Relaxed structures from a DFT study of V on Si's site at the Si core of the 30° Shockley partial in SiC (F-43m)

They can include metastable forms and reference structures, such as a clean host or a free molecule. Learned potentials proposed many of the starting structures, and made any amorphous part.

The defect in the dipole's cell (C288Si287V, net moment 1 μB), relaxed in r2SCAN:
576
Lattice="16.4965 -15.1155 0.7512 15.6266 15.1155 -0.6638 0 0 12.3218" pbc="T T T"
C 9.608 7.228 -0.271
Si 20.34 5.349 -0.165
C 20.321 7.227 -0.173
Si 11.404 7.853 -0.188
Si 22.092 7.861 -0.229
C 11.423 9.747 -0.17
Si 13.272 2.825 -0.088
Si 18.617 2.832 -0.073
C 13.223 4.711 -0.14
C 18.572 4.715 -0.121
Si 15.003 5.338 -0.119
C 14.986 7.224 -0.132
Si 16.767 7.851 -0.128
C 16.771 9.737 -0.106
Si 13.219 10.371 -0.11
Si 18.548 10.362 -0.125
C 18.569 12.247 -0.074
Si 11.667 0.3 0.043
Si 16.936 0.312 0.039
C 16.853 2.197 -0.049
C 13.268 12.263 -0.043
Si 15.069 12.899 -0.023
C 9.975 -0.363 0.116
Si 9.988 -2.252 0.229
Si 20.636 -2.194 0.192
C 22.52 -5.336 0.323
C 24.324 -2.756 0.345
Si 8.253 -4.815 0.364
Si 24.316 -4.685 0.392
C 8.273 -2.994 0.359
C 6.463 -5.391 0.451
Si 4.706 -2.234 0.545
Si 26.176 -2.181 0.634
C 4.737 -0.337 0.656
Si 3.05 0.319 0.741
C 31.69 -0.321 0.839
C 26.418 -0.321 0.895
Si 29.937 0.319 0.885
C 3.238 2.21 0.911
Si 5.059 2.82 0.973
Si 26.536 2.9 1.128
C 5.099 4.713 1.058
C 26.555 4.774 1.161
Si 6.904 5.317 1.191
Si 8.708 7.87 1.244
C 7.369 -0.502 1.258
C 8.786 2.145 1.318
C 24.767 2.408 1.256
C 10.525 4.701 1.331
Si 22.996 5.388 1.288
C 22.983 7.256 1.294
V 24.677 0.459 1.372
Si 10.566 2.809 1.386
Si 21.269 2.851 1.412
C 15.903 4.711 1.429
C 21.234 4.732 1.367
Si 12.314 5.334 1.383
Si 17.677 5.34 1.419
C 12.304 7.225 1.366
C 17.657 7.224 1.407
Si 14.092 7.852 1.405
Si 19.432 7.851 1.379
C 14.105 9.742 1.429
C 19.43 9.731 1.397
Si 15.892 10.37 1.445
C 14.18 2.195 1.476
C 19.515 2.205 1.473
Si 15.951 2.826 1.478
C 15.934 12.26 1.505
Si 17.721 12.895 1.493
C 23.001 -0.366 1.572
C 12.525 -0.325 1.621
C 17.844 -0.318 1.591
Si 9.001 0.269 1.571
Si 14.279 0.31 1.587
Si 19.599 0.321 1.57
C 14.408 -12.901 1.685
Si 16.189 -12.272 1.666
C 16.233 -10.381 1.728
Si 18.018 -9.756 1.741
Si 16.219 -4.719 1.74
C 16.172 -2.833 1.691
Si 12.609 -2.21 1.707
Si 17.941 -2.203 1.69
Si 12.696 -9.732 1.774
C 12.693 -7.852 1.794
C 18.031 -7.866 1.765
Si 14.466 -7.229 1.764
Si 19.817 -7.243 1.802
C 19.806 -5.354 1.785
C 14.446 -5.345 1.753
Si 10.887 -4.734 1.815
Si 21.591 -4.726 1.836
C 10.855 -2.852 1.78
C 21.548 -2.845 1.778
Si 7.359 -2.304 1.839
Si 23.33 -2.194 1.817
C 23.415 -7.888 1.922
Si 9.135 -7.247 1.894
C 9.124 -5.379 1.907
C 25.218 -5.333 1.969
Si 5.576 -4.763 2.006
C 5.59 -2.892 2.035
Si 27.024 -4.729 2.111
Si 5.799 0.273 2.112
C 27.063 -2.837 2.185
Si 28.882 -2.213 2.256
C 2.192 -0.326 2.274
Si 0.445 0.315 2.322
C 29.031 -0.319 2.406
Si 27.293 0.334 2.479
C 5.99 2.153 2.504
C 27.387 2.231 2.638
Si 25.659 5.382 2.725
Si 7.817 2.744 2.781
Si 23.897 2.927 2.824
C 7.814 4.663 2.768
C 23.874 4.793 2.815
Si 9.607 5.319 2.843
C 9.608 7.227 2.811
C 13.219 4.707 2.941
Si 20.342 5.351 2.916
C 14.987 7.224 2.948
C 20.323 7.231 2.908
Si 11.403 7.854 2.892
Si 22.094 7.867 2.851
C 11.42 9.751 2.912
C 11.483 2.183 2.969
C 16.855 2.198 3.03
C 22.155 2.228 2.951
Si 13.266 2.819 2.994
Si 18.617 2.832 3.007
C 18.573 4.716 2.959
Si 15.002 5.336 2.961
Si 16.769 7.852 2.952
C 16.777 9.74 2.974
Si 13.216 10.373 2.971
Si 18.559 10.367 2.955
C 13.259 12.265 3.04
C 18.601 12.259 3.004
C 15.19 -0.321 3.132
C 20.468 -0.311 3.145
Si 11.585 0.302 3.135
Si 16.943 0.312 3.117
Si 22.205 0.338 3.084
Si 15.057 12.898 3.059
C 17.062 -12.904 3.197
Si 13.534 -12.263 3.245
Si 18.858 -12.276 3.21
C 13.51 -2.84 3.247
Si 15.27 -2.206 3.219
C 9.791 -0.343 3.216
C 13.57 -10.373 3.298
C 18.906 -10.385 3.282
Si 20.702 -9.765 3.339
Si 15.348 -9.748 3.278
C 15.355 -7.86 3.3
Si 11.801 -7.236 3.347
Si 17.135 -7.235 3.302
C 11.785 -5.358 3.34
C 17.118 -5.348 3.29
Si 13.551 -4.723 3.294
Si 18.899 -4.722 3.308
C 18.85 -2.835 3.256
Si 9.944 -2.22 3.313
Si 20.623 -2.198 3.276
C 10.031 -7.867 3.406
C 20.72 -7.869 3.357
Si 22.515 -7.244 3.435
C 22.518 -5.338 3.404
C 24.321 -2.766 3.425
C 6.455 -5.374 3.532
Si 8.217 -4.736 3.451
Si 24.314 -4.688 3.475
C 8.18 -2.818 3.451
Si 4.768 -2.243 3.621
Si 26.166 -2.183 3.718
C 4.949 -0.349 3.712
Si 3.149 0.303 3.803
C 31.655 -0.322 3.924
Si 24.72 0.525 3.901
C 26.382 -0.304 4.006
Si 29.906 0.32 3.976
C 3.263 2.198 3.985
Si 5.074 2.809 4.046
C 5.105 4.707 4.131
Si 26.533 2.897 4.212
C 26.548 4.767 4.245
C 24.776 2.33 4.344
Si 6.907 5.316 4.268
Si 8.708 7.87 4.324
C 8.752 2.126 4.418
C 10.518 4.692 4.413
C 21.231 4.732 4.449
Si 22.992 5.388 4.371
C 12.302 7.222 4.445
C 22.982 7.256 4.374
Si 10.552 2.795 4.474
Si 21.263 2.85 4.492
C 15.904 4.71 4.509
Si 12.311 5.329 4.464
Si 17.677 5.339 4.499
C 17.657 7.223 4.488
Si 19.431 7.849 4.46
Si 14.092 7.85 4.484
C 14.106 9.741 4.507
C 19.428 9.728 4.481
Si 15.893 10.369 4.523
C 23.178 -0.278 4.626
Si 14.283 0.308 4.649
C 14.183 2.194 4.554
C 19.508 2.206 4.555
Si 15.952 2.825 4.557
C 15.936 12.259 4.578
Si 17.723 12.896 4.564
Si 16.182 -12.27 4.748
C 12.532 -0.328 4.669
C 17.829 -0.319 4.68
Si 19.578 0.32 4.659
C 14.397 -12.9 4.768
C 16.23 -10.38 4.809
Si 18.016 -9.752 4.822
C 18.031 -7.862 4.846
Si 14.464 -7.231 4.846
C 14.444 -5.347 4.836
Si 16.217 -4.72 4.822
C 10.855 -2.858 4.835
C 16.168 -2.835 4.775
Si 12.609 -2.213 4.775
Si 17.936 -2.204 4.773
Si 8.93 0.261 4.823
Si 12.692 -9.736 4.856
C 12.691 -7.855 4.877
Si 19.82 -7.237 4.883
C 19.812 -5.344 4.865
Si 10.888 -4.738 4.882
Si 21.601 -4.708 4.916
C 21.568 -2.814 4.854
Si 23.356 -2.144 4.887
C 23.416 -7.889 5.001
Si 9.135 -7.251 4.954
C 9.125 -5.384 4.952
C 25.218 -5.334 5.05
Si 5.573 -4.769 5.099
C 5.577 -2.901 5.147
Si 7.337 -2.297 5.101
Si 27.022 -4.724 5.193
C 27.055 -2.826 5.271
Si 28.873 -2.207 5.341
C 2.203 -0.323 5.317
Si 0.451 0.316 5.375
Si 5.723 0.291 5.365
C 28.991 -0.312 5.501
Si 27.23 0.343 5.583
C 5.958 2.178 5.602
C 7.342 -0.49 5.681
C 27.375 2.232 5.724
C 7.808 4.672 5.85
Si 25.655 5.386 5.807
Si 7.798 2.759 5.872
Si 23.894 2.901 5.895
C 23.88 4.775 5.889
Si 9.605 5.321 5.925
C 9.608 7.228 5.891
Si 22.091 7.859 5.931
C 11.5 2.185 6.048
C 22.156 2.225 6.025
C 13.223 4.71 6.021
C 18.571 4.715 6.041
Si 15.004 5.337 6.041
Si 20.34 5.348 5.997
C 14.987 7.224 6.028
C 20.321 7.227 5.989
Si 11.404 7.854 5.971
Si 16.767 7.851 6.032
C 11.423 9.75 5.989
Si 13.219 10.372 6.049
Si 18.549 10.362 6.035
Si 22.25 0.343 6.126
C 16.852 2.197 6.113
Si 13.272 2.825 6.073
Si 18.615 2.832 6.089
C 16.772 9.737 6.054
C 18.57 12.247 6.085
C 13.267 12.264 6.114
Si 15.068 12.899 6.135
C 15.172 -0.32 6.217
C 20.497 -0.305 6.199
Si 11.668 0.3 6.204
Si 16.932 0.311 6.202
C 17.065 -12.904 6.27
Si 13.526 -12.265 6.329
Si 18.862 -12.276 6.284
C 13.499 -2.836 6.328
C 18.854 -2.831 6.334
Si 15.263 -2.205 6.301
C 9.975 -0.363 6.277
C 13.567 -10.376 6.38
C 18.908 -10.385 6.357
Si 20.704 -9.768 6.415
Si 15.346 -9.749 6.359
C 15.355 -7.861 6.381
C 20.722 -7.87 6.436
Si 11.797 -7.232 6.428
Si 17.135 -7.235 6.383
C 11.776 -5.351 6.421
C 17.121 -5.347 6.37
Si 13.546 -4.721 6.375
Si 18.901 -4.719 6.388
Si 9.988 -2.253 6.39
Si 20.629 -2.189 6.35
C 10.022 -7.854 6.487
Si 22.516 -7.243 6.514
C 22.519 -5.335 6.484
Si 8.252 -4.816 6.525
C 8.273 -2.995 6.52
C 24.319 -2.761 6.502
C 6.462 -5.392 6.612
Si 24.314 -4.683 6.553
Si 4.707 -2.234 6.705
Si 26.147 -2.172 6.808
C 4.738 -0.337 6.815
Si 3.051 0.319 6.899
C 31.682 -0.321 6.994
Si 29.925 0.319 7.042
C 26.298 -0.283 7.103
C 3.24 2.211 7.071
Si 5.06 2.82 7.133
C 5.099 4.713 7.219
Si 26.523 2.895 7.292
C 26.545 4.766 7.326
C 7.369 -0.502 7.419
C 24.751 2.347 7.421
Si 6.905 5.318 7.352
Si 22.994 5.388 7.445
Si 8.709 7.872 7.404
C 8.786 2.145 7.479
Si 10.566 2.809 7.547
C 10.526 4.701 7.491
C 21.235 4.73 7.528
Si 12.314 5.334 7.543
C 12.305 7.225 7.525
C 22.983 7.255 7.454
Si 19.432 7.852 7.539
C 14.18 2.195 7.638
C 19.515 2.206 7.635
Si 15.951 2.826 7.64
Si 21.271 2.848 7.569
C 15.903 4.711 7.591
Si 17.677 5.34 7.58
C 17.657 7.224 7.568
Si 14.093 7.852 7.565
C 14.106 9.742 7.588
C 19.43 9.732 7.558
Si 15.893 10.37 7.604
C 23.087 -0.31 7.672
Si 9.001 0.269 7.732
Si 14.279 0.31 7.749
Si 19.599 0.321 7.726
C 15.935 12.26 7.663
Si 17.722 12.895 7.652
C 14.403 -12.901 7.844
Si 16.187 -12.272 7.826
C 12.524 -0.325 7.783
C 17.844 -0.318 7.755
Si 24.727 0.529 7.756
C 16.232 -10.381 7.888
Si 18.018 -9.755 7.901
Si 12.69 -9.736 7.936
C 18.032 -7.864 7.926
Si 14.464 -7.231 7.925
C 14.445 -5.347 7.914
C 19.81 -5.347 7.945
Si 16.219 -4.719 7.901
C 10.854 -2.853 7.941
C 16.172 -2.834 7.853
C 21.556 -2.823 7.934
Si 12.608 -2.21 7.869
Si 17.941 -2.203 7.851
C 12.69 -7.856 7.955
Si 19.819 -7.239 7.963
Si 10.887 -4.735 7.976
Si 21.597 -4.713 7.995
Si 7.359 -2.303 8
Si 23.334 -2.16 7.956
C 23.416 -7.886 8.082
Si 9.135 -7.248 8.054
C 9.124 -5.38 8.068
C 25.22 -5.331 8.128
Si 5.575 -4.763 8.166
C 5.589 -2.891 8.195
Si 27.027 -4.726 8.269
C 27.067 -2.833 8.34
Si 5.799 0.273 8.273
Si 28.887 -2.215 8.414
C 2.194 -0.326 8.431
Si 0.448 0.316 8.476
C 29.036 -0.321 8.562
Si 27.304 0.326 8.648
C 5.99 2.153 8.664
C 27.382 2.226 8.798
Si 7.817 2.744 8.942
C 7.814 4.663 8.928
Si 25.662 5.387 8.889
Si 23.893 2.951 8.989
C 23.877 4.802 8.975
Si 9.607 5.32 9.004
C 9.609 7.227 8.971
Si 22.093 7.87 9.009
C 11.483 2.184 9.13
C 22.165 2.228 9.111
C 13.219 4.707 9.102
C 18.573 4.717 9.12
Si 15.002 5.337 9.122
Si 20.342 5.352 9.075
C 14.987 7.224 9.109
C 20.323 7.232 9.068
Si 11.405 7.853 9.051
Si 16.768 7.852 9.113
C 11.422 9.748 9.069
C 16.777 9.741 9.135
Si 13.218 10.371 9.13
Si 18.558 10.368 9.115
Si 22.227 0.337 9.218
C 16.856 2.198 9.192
Si 13.266 2.82 9.156
Si 18.619 2.833 9.168
C 13.264 12.262 9.197
C 18.601 12.259 9.164
Si 15.062 12.898 9.217
C 15.192 -0.32 9.295
C 20.491 -0.309 9.295
Si 11.584 0.302 9.297
Si 16.946 0.313 9.279
C 17.063 -12.903 9.354
Si 13.533 -12.263 9.405
Si 18.859 -12.274 9.369
C 18.907 -10.383 9.442
Si 15.348 -9.748 9.438
C 13.511 -2.84 9.408
C 18.855 -2.832 9.416
Si 15.272 -2.205 9.381
Si 20.63 -2.195 9.435
C 9.791 -0.343 9.377
C 13.569 -10.374 9.459
Si 20.703 -9.763 9.499
C 15.355 -7.86 9.461
C 20.722 -7.865 9.517
Si 11.802 -7.234 9.508
Si 17.136 -7.234 9.463
C 11.786 -5.357 9.501
C 17.121 -5.346 9.45
Si 13.552 -4.722 9.455
Si 18.902 -4.719 9.469
Si 9.944 -2.219 9.474
C 10.032 -7.864 9.568
Si 22.517 -7.24 9.595
C 22.522 -5.33 9.563
Si 8.217 -4.735 9.611
Si 24.319 -4.678 9.632
C 8.179 -2.817 9.611
C 24.333 -2.749 9.578
C 6.455 -5.372 9.692
Si 4.768 -2.243 9.782
Si 26.186 -2.187 9.884
C 4.949 -0.349 9.872
Si 3.149 0.303 9.963
C 31.669 -0.323 10.077
Si 29.927 0.321 10.128
Si 24.788 0.53 10.127
C 3.263 2.198 10.145
C 26.436 -0.319 10.191
Si 5.074 2.809 10.207
C 5.105 4.708 10.291
Si 26.546 2.905 10.378
C 26.553 4.773 10.407
Si 6.907 5.317 10.428
C 24.788 2.347 10.505
Si 22.991 5.399 10.53
C 22.981 7.263 10.532
Si 8.708 7.871 10.484
C 8.752 2.126 10.578
Si 10.552 2.796 10.635
C 10.518 4.692 10.574
C 21.233 4.734 10.607
Si 12.31 5.329 10.625
C 12.302 7.222 10.606
C 17.657 7.223 10.649
Si 19.431 7.85 10.62
Si 14.092 7.85 10.646
C 19.428 9.729 10.642
C 14.183 2.195 10.715
C 19.514 2.207 10.715
Si 15.953 2.826 10.718
Si 21.267 2.854 10.65
C 15.903 4.711 10.67
Si 17.677 5.34 10.66
C 14.106 9.741 10.669
Si 15.893 10.369 10.684
C 15.936 12.26 10.739
Si 17.724 12.896 10.725
C 12.532 -0.327 10.83
C 17.841 -0.317 10.84
C 23.209 -0.271 10.783
Si 14.284 0.31 10.81
Si 19.592 0.322 10.814
C 14.404 -12.899 10.923
Si 16.186 -12.268 10.906
C 16.172 -2.833 10.936
Si 12.609 -2.212 10.936
Si 17.941 -2.203 10.934
C 16.232 -10.378 10.968
Si 18.018 -9.75 10.982
Si 12.696 -9.732 11.018
C 12.693 -7.852 11.038
C 18.033 -7.86 11.006
Si 14.466 -7.229 11.007
Si 19.822 -7.235 11.044
C 14.446 -5.345 10.997
C 19.815 -5.341 11.026
Si 10.888 -4.737 11.043
Si 16.22 -4.719 10.983
C 10.856 -2.857 10.996
C 21.576 -2.81 11.014
Si 23.367 -2.144 11.045
Si 8.929 0.261 10.984
Si 9.135 -7.247 11.116
C 9.125 -5.381 11.113
Si 21.605 -4.706 11.076
C 23.417 -7.888 11.161
C 25.219 -5.331 11.209
Si 5.573 -4.768 11.26
C 5.577 -2.901 11.308
Si 7.337 -2.297 11.262
Si 27.027 -4.733 11.352
C 27.069 -2.845 11.426
Si 28.887 -2.209 11.5
C 2.206 -0.323 11.478
Si 0.455 0.316 11.537
Si 5.721 0.29 11.526
C 29.045 -0.316 11.651
Si 27.301 0.334 11.73
C 7.341 -0.49 11.842
C 5.957 2.178 11.763
C 27.396 2.232 11.88
Si 7.798 2.759 12.033
C 7.808 4.671 12.01
C 23.878 4.795 12.043
Si 25.659 5.393 11.969
Si 23.904 2.927 12.056
Si 9.605 5.321 12.085
C 11.5 2.185 12.208
C 22.163 2.24 12.186
Si 22.256 0.364 12.278
C 17.066 -12.904 12.43
Si 18.862 -12.276 12.444
C 15.175 -0.319 12.376
C 20.51 -0.305 12.363
Si 13.538 -12.262 12.488
C 13.574 -10.372 12.54
C 18.908 -10.385 12.517
Si 15.35 -9.747 12.519
C 15.357 -7.859 12.542
Si 17.137 -7.234 12.543
C 17.122 -5.346 12.531
Si 13.547 -4.719 12.536
Si 18.903 -4.719 12.549
C 13.501 -2.835 12.489
C 18.859 -2.83 12.495
Si 15.265 -2.204 12.461
Si 20.705 -9.768 12.576
C 20.722 -7.87 12.596
C 10.024 -7.849 12.648
Si 11.799 -7.229 12.589
C 11.777 -5.349 12.582
Si 22.516 -7.244 12.674
